[DFT-r2SCAN] MnFe4Si3 in Im-3m, neutral Fe vacancy, Fe-rich: formation energy = 0.8 eV
[r2SCAN+U] LiMg3NiO5 in Cm, neutral O vacancy, O-rich growth conditions: formation energy = 2.6 eV
[DFT-r2SCAN] AgPbZn2(AsO4)3 in C2/c, neutral Zn vacancy, Zn-rich growth conditions: formation energy = 5.7 eV
[DFT-r2SCAN] ScZr7Ni4Pd4Sn8 in Imm2, neutral Sn vacancy, Sn-rich growth conditions: formation energy = 3.9 eV
[DFT-r2SCAN] Hf2NiRuSb2 in I-42d, neutral Ni vacancy, Ni-rich: formation energy = 1.9 eV
[DFT-HSE06] Zn2In2O5 in R3m, neutral O vacancy, O-rich: formation energy = 1.8 eV
[r2SCAN+rVV10] KV2Mo2O8(AsO4) in P-1, neutral Mo vacancy, Mo-rich growth conditions: formation energy = 4.1 eV
[DFT-r2SCAN] Al35VN36 in P3m1, neutral N vacancy, N-rich growth conditions: formation energy = 4.7 eV
[DFT-r2SCAN] 211 MAX phase V2AlC, neutral C vacancy, C-rich growth conditions: formation energy = 2.5 eV
[DFT-r2SCAN] Zn16S15 in I-43m, neutral Zn vacancy, Zn-rich growth conditions: formation energy = 1.1 eV
[r2SCAN+rVV10] Cd2TeS in R3m, neutral Cd vacancy, Cd-rich growth conditions: formation energy = 2.3 eV
[DFT-r2SCAN] Li2MgHf2N4 in R-3m, neutral N vacancy, N-rich: formation energy = 4.4 eV
[DFT-r2SCAN] ScMn2N in P4/nmm, neutral N vacancy, N-rich growth conditions: formation energy = 4.3 eV
[r2SCAN+U] Er8WMo7O24 in P-1, neutral Mo vacancy, Mo-rich growth conditions: formation energy = 0.8 eV
[DFT-r2SCAN] Pt5Cd2AlSi7 in R3m, neutral Cd vacancy, Cd-rich growth conditions: formation energy = 1.0 eV
[DFT-r2SCAN] Cs2Zn3S4 in Ibam, neutral Zn vacancy, Zn-rich growth conditions: formation energy = 3.5 eV
[DFT-PBEsol] LaPd5 in P6/mmm, neutral Pd vacancy, Pd-rich growth conditions: formation energy = 1.2 eV
[r2SCAN+rVV10] Ag4PbMg13In2Te20 in I-4, neutral Ag vacancy, Ag-rich growth conditions: formation energy = 1.1 eV
[DFT-r2SCAN] Cu3ZnAl2Si5AsP12 in I-4, neutral Cu vacancy, Cu-rich growth conditions: formation energy = 1.7 eV
[DFT-r2SCAN] TiFeCoAl in F-43m, neutral Fe vacancy, Fe-rich growth conditions: formation energy = 1.3 eV
[DFT-r2SCAN] GaAl3O6 in R3, neutral Ga vacancy, Ga-rich growth conditions: formation energy = 9.7 eV
[DFT-r2SCAN] CoPt3Cu2 in P4/mmm, neutral Co vacancy, Co-rich growth conditions: formation energy = 1.4 eV
[r2SCAN+rVV10] In6Se7 in P21/m, neutral In vacancy, In-rich growth conditions: formation energy = 0.8 eV
[DFT-r2SCAN] NiThN2 in P4/mmm, neutral N vacancy, N-rich growth conditions: formation energy = 0.7 eV